Calculated properties

Task: estimate the ωB97M(2) with measured sublimation enthalpies result for the reaction Co(tmeda)Cl2(g) + H2O(g) → Co(s) + tmeda(g) + 1/2 O2(g) + 2 HCl(g) (tmeda: tetramethylethylenediamine) (remark: the same calculation in ωB97M-V missed its lab check).
Answer: change in enthalpy on reaction, ΔH, at 298 K 4.01 eV